Simulation summary

Sc6Si2GeSe3 (C2/m, #12)
functional: DFT-PBEsol
mean density of states in a window of roughly ±0.4 eV centred on EF: 0.304 states/eV per atom
shear modulus (VRH average): 43.88 GPa
Young's modulus (Voigt–Reuss–Hill average): 111.8 GPa
max. Γ phonon freq. (computed cell): 346.5 1/cm
Sc2GeSe–Sc2SiSe mixing energy (R-3m endmembers as reference): 0.001 meV per atom
Voigt-Reuss-Hill Poisson ratio ν_VRH: 0.274

stannite-type CuMn2InSe4, -0.75% biaxial strain in the (001) plane
functional: SevenNet-0 (machine-learned potential)
atomic volume: 25.5 Å³/atom

SrPdTe (I4_1md, #109)
functional: DFT-PBEsol
atomic volume: 26.3 Å³/atom

HfTi2Te6 (P-31m, #162), -3% biaxial strain in the (0001) plane, other dimensions held
functional: r2SCAN+D3(BJ)
frequency of the lowest Γ-point optical mode (negative values denote imaginary frequencies): 76.04 1/cm